Computed values

| formula | symmetry | system | method | result |
|---|---|---|---|---|
| Ir2S3 | Pbcn | - | PET-OMAD-S (machine-learned potential) | volume 15.5 Å³/atom |
| Y₃Rh₂AgIn₃ | P6̄2m | Pb_In, 11.1% Pb-doped | r2SCAN | lattice constant a 7.682 Å; lattice constant c 3.851 Å; mean distance from the doped site to its 4 nearest neighbours 2.880 Å; change in volume per atom 0.470 % |
| CaTlInPbBr6 | R3 | - | PBEsol | static dielectric constant 13.0 |
| Sr₃Si₂As₄ | C2/c | (001)-oriented surface, 12.4 Å thick film | PET-OMat-S+D3(BJ) (machine-learned potential) | surface energy 0.59 J/m2 |
| ZnSnO3 | Pnc2 | (010) surface, 7.8 Å film | HSE06 | electron affinity 4.11 eV |
| Hf2CoNiSi2 | R3m | neutral Co vacancy, 24-atom cell | r2SCAN | density of states within about 0.4 eV of the Fermi level 0.622 states/eV per atom; spin polarisation near the Fermi level -27.45 %; net spin moment of the cell 2.068 μB; largest spin moment on one atom 0.534 μB |
| Ti₂Mo₆Al | C2/m | - | r2SCAN | lattice constant a 13.14 Å; lattice constant b 4.438 Å; lattice constant c 5.200 Å; density 8.230 g/cm³; mean distance to the nearest neighbour 2.668 Å; β of the conventional cell 111.6 ° |
| HfPd₃Al₂ | P3̄m1 | (101̄0)-oriented surface, 3.8 Å thick film | N12 | density of states within about 0.2 eV of the Fermi level 0.770 states/eV per atom |
| MoPt8 | I4/mmm | (100) surface, 8.3 Å film | MEAM (force field) | surface energy 2.30 J/m2 |
| Ca2NbNi3As4 | C222 | La substituting for Ca, 1 in 6 | PBEsol | substitution energy -0.72 eV |
| SrIrCoSi2 | I-4m2 | (100) surface, 8.0 Å film | PBEsol | theoretical band gap 0.00 eV |
| Nb₄SnC₂S | P6̄m2 | - | PBEsol | lowest optical phonon at the zone centre (negative if imaginary) 84.72 cm⁻¹ |
| HfRu₂Si₂ | I4/mmm | (100)-oriented surface, 6.1 Å thick film | PBEsol | density of states within about 0.2 eV of the Fermi level 0.598 states/eV per atom |
| MnAl₅Cd | Ama2 | - | r2SCAN | density of states within about 0.4 eV of the Fermi level 0.483 states/eV per atom; energy of mixing from MnAl6 and MnCd6 in the Cmcm structure 127.6 meV/atom |
| Ti₂PdSi₂ | P4/mbm | - | r2SCAN | formation energy -0.82 eV/atom |
| AgZn₂GaS₄ | I4̄2m | (100)-oriented surface, 5.5 Å thick film | r2SCAN | electron affinity 4.20 eV |